Calculated properties

crystalline silicon (Fd-3m) doped to 1.5×10²¹ cm⁻³ with substitutional manganese (3.12 atomic percent), regularly spaced neutral dopants, constrained to the pristine r2SCAN cell, no SO coupling
functional: r2SCAN
remark: not checked against measurements; its carriers are neither clearly free nor bound
magnetic moment per dopant: 3 μB
magnetic moment on Mn: 3.50 μB
magnetic moment on Mn's neighbors: -0.33 μB

non-crystalline In-Zn oxide of metal composition In:Zn = 1:5, Zn atom (with a share of the trapped electrons; neighbours O at 1.92, 2.01 and 2.01 Å; nearest metal In at 2.52 Å; 1.91 Å from the defect) at an O vacancy with one H 3.5 Å away (charge -1; as H on metal; the missing O was bonded to 1 In and 3 Zn; the metals nearest to the vacant site are In at 1.6 Å, Zn at 1.9 Å, Zn at 2.6 Å, Zn at 2.6 Å and Zn at 3.0 Å)
functional: HSE06 on r²SCAN geometries
remark: such values missed their lab check; a learned potential made the glass; metals trap two of the electrons, and in HSE06 such forms are almost never as stable as charge +1; includes a lasting rearrangement of the glass; the sign means little, as η is near 1
quadrupole coupling C_Q of ⁶⁷Zn: 13.3 MHz
field-gradient asymmetry η: 0.99

the aqueous cleavage of the Si-C bond of SiF3-C2H5 (a cluster model of a low-k film, as made or after a plasma) by F⁻, 3 further explicit waters, etchant at 1 mol/L, an alternative to the lowest path found, associative path
functional: LC-ωPBE-D3(BJ)/SMD//B3LYP-D4
remark: this method missed its lab check
Gibbs energy barrier at 25 °C (largest rise from the reactants or any minimum reached first): 141.6 kJ/mol

H interstitial in 3:1:2 (In:Ga:Zn) amorphous In-Ga-Zn oxide, S4 (168-atom structural model)
functional: DD-PBE0 + transition-state theory with r²SCAN prefactors
remark: a learned potential made the glass; the activation energy is too high, to judge by measurements
log10 of the diffusivity's Arrhenius prefactor in cm²/s (charge +1, 100 to 400 °C): -1.0